DFT results

r²SCAN run on Se at the site of a nitrogen dangling bond with two Si neighbours and one Ga neighbour, near a Si3N4–polar Al0.25Ga0.75N interface, within amorphous Si3N4, 1.4 Å from interface 1 (Al0.25Ga0.75N (0001), metal face, against Si3N4) (remark: one site in one model; not checked against measurements) finished: passivation reaction energy (negative if exothermic) exchanging atoms with trigonal Se and N2 molecules (Fermi level at mid-gap of Al0.25Ga0.75N) = -0.01 eV